Calculated properties

| Formula | Symmetry | Method | Result |
|---|---|---|---|
| galena (lead sulfide) | Fm-3m | derived from perturbation theory for the dielectric response (r²SCAN) | greatest of the three principal refractive indices 3.79; average Pb BEC 4.47 e |
| VO2F | P21 | derived from perturbation theory for the dielectric response (r²SCAN) | greatest of the three principal refractive indices 2.36; maximum principal value of the vanadium Born effective charge tensor 7.05 e |
| AgInS2 | R-3m | derived from perturbation theory for the dielectric response (r²SCAN) | greatest of the three principal refractive indices 3.14; average In BEC 3.80 e |
| Hf3Cl10 | C2/m | derived from perturbation theory for the dielectric response (r²SCAN) | greatest of the three principal refractive indices 2.59; maximum principal value of the hafnium Born effective charge tensor 8.33 e |
| orthorhombic CsHfOF3 | Pmmm | derived from perturbation theory for the dielectric response (r²SCAN) | greatest of the three principal refractive indices 1.74; maximum principal value of the hafnium Born effective charge tensor 7.23 e |
| orthorhombic Rb2ZrS4 | Pbca | derived from perturbation theory for the dielectric response (r²SCAN) | greatest of the three principal refractive indices 2.27; maximum principal value of the zirconium Born effective charge tensor 6.10 e |
| 1T-hafnium disulfide | - | derived from perturbation theory for the dielectric response (r²SCAN) | greatest of the three principal refractive indices 2.97; maximum principal value of the hafnium Born effective charge tensor 6.50 e |
| orthorhombic Cs2PtTe2 | Immm | derived from perturbation theory for the dielectric response (r²SCAN) | greatest of the three principal refractive indices 2.98; average Pt BEC 0.04 e |